Simulation summary

According to PBEsol ΔSCF on r2SCAN+rVV10 geometries, a surface Hf atom (bonded to 6 O, and to Ru of the adsorbate; 1.6 Å below the adsorbate-free surface's top heavy atom) beside the adsorbed product of the step O-H* + Ru(EtCp)(dmpd) → O-Ru(EtCp)* + Hdmpd (dmpd = 2,4-dimethylpentadienyl) on hydroxylated monoclinic HfO2(-111), with 2.3 terminal OH and 2.3 bridging OH per nm² (coverage 0.76 per nm²) (remark: its lab check passed, but had no case like this; the product may have lower forms; less sure for a transition metal in a compound) has a Hf 4f7/2 chemical shift referenced to the substrate's own Hf 4f7/2 line of -0.31 eV.